Simulation summary

formula  system  functional  remark  0/-1 CTL referenced to the VBM of amorphous Al2O3 [eV]
oxygen vacancy near the a-Al2O3/a-SiO2 interface  at a depth of 5.2 Å in amorphous Al2O3 from interface 1  HSE06  one site in one model; one charge is only metastable; the glass itself may hold the carrier; includes a wider rearrangement of the stack; the carrier is trapped on other atoms nearby; this method missed its lab check  5.49